Simulation summary

formula  space group  case  theory  result
AuSbS3  Pbcm  -  r²SCAN+rVV10  V/N 23 Å³ per atom
InTi4N5  R-3m  -  r2SCAN  ΔHf -1.5 eV atom⁻¹
CuSiO3  Pmc2_1  -  r²SCAN+U  ΔHf -2.2 eV atom⁻¹
Ca3SnO4  R3m  -  the learned potential PET-MAD, at its own relaxed structure and not DFT's  MLIP-relaxed volume 14.52 Å³ per atom; ML-potential energy of formation for structures optimised with the same potential -2.671 eV atom⁻¹; energy relative to competing phases from a machine-learning potential at its own optimized geometries 133 meV/atom
NaSr3Nb6W3Te3O36  P1  -  r2SCAN  maximum local magnetic moment 0.19 Bohr magnetons; saturation magnetisation μ_0M_s 0.02 T; absolute spin polarisation at the Fermi level 49 %
CuCo3O4  Cmcm  -  r²SCAN+U  calculated direct gap Eg^dir 1.14 eV
βII-Li3VO4  -  -  G0W0@r²SCAN, before the exciton  calculated fundamental gap from G0W0 without electron–hole interaction 7.00 eV
RuO2F  C2/c  -  HSE06  ΔHf -1.0 eV atom⁻¹
LaCoHf2N4  Cmcm  -  PET-OMat, harmonic, on a structure that the potential relaxed and DFT didn't  frequency of the softest zone-centre optic mode with a machine-learning interatomic potential (negative when imaginary) 66 cm-1; highest Γ-point phonon frequency without LO-TO splitting (machine-learning potential) 645 cm-1; lowest vibrational wavenumber among modes that double the unit cell (machine-learned force field, negative when imaginary) -11 cm-1; upper limit of the phonon spectrum predicted by an ML potential 648 cm-1
Hf2ZrNi9(20-21) slab  P-3m1  no spin  PBEsol  work function 4.7 eV
YCF7  P-3  -  r²SCAN+rVV10  V/N 15 Å³ per atom
Sr2AlGeRu2O10  P2/c  -  r2SCAN  maximum local magnetic moment 1.10 Bohr magnetons; saturation magnetisation μ_0M_s 0.00 T; FM stabilisation energy against the most favourable competing order -89 meV per magnetic atom
VCu2Bi  Pmm2  no spin  r²SCAN+rVV10  ΔHf 0.1 eV atom⁻¹
Bi10Fe8O27  Cm  -  r²SCAN+U  calculated Eg 2.4 eV
NiSi2Se5F  C2/m  -  r²SCAN+rVV10  maximum local magnetic moment 0.72 Bohr magnetons; saturation magnetisation μ_0M_s 0.00 T; absolute spin polarisation at the Fermi level 0.00 %
Zn2SeS  Pna2_1  -  HSE06  calculated Eg 3.0 eV